Simulation summary

According to r²SCAN, LiScO₂ (lithium scandate) (I4₁/amd) has a me* in the ab plane of 0.56 m_0 and a c-axis electron effective mass of 2.3 m_0.